Calculated properties

According to r2SCAN+rVV10, the band of the O-H stretch of hydrogen-bonded OH bonded to Si (the higher in wavenumber of 2 such; one mode per cell) at the reacting site after the step O-SiMe3* + SiH(NMe2)3 → O-SiH(NMe2)2* + SiMe3(NMe2) (earlier: SiMe3(NMe2) binds at O-H and loses NMe2 as HNMe2) on OH-terminated α-cristobalite SiO2(101) with 4.9 single Si-OH groups per nm² (supercell cross-section 1.6 nm²) (remark: such values missed their lab check in r2SCAN+rVV10; the product may have lower forms) has a harmonic wavenumber of 3551 1/cm and a harmonic vibrational frequency upon H-to-D isotopic substitution of 2588 1/cm.